Computed values

Task: estimate the r²SCAN result for Ti₃VN₄ (Pm3̄m, #221).
Answer: ⟨V_Bader⟩(Ti) 7.6 Å³, ⟨V_Bader⟩(V) 8.0 Å³ and ⟨V_Bader⟩(N) 11.1 Å³

Q: What does r2SCAN+rVV10 give for SrSe₃ (P4̄2₁m, #113)?
A: The ⟨V_Bader⟩(Sr) is 19.1 Å³ and the ⟨V_Bader⟩(Se) is 27.8 Å³.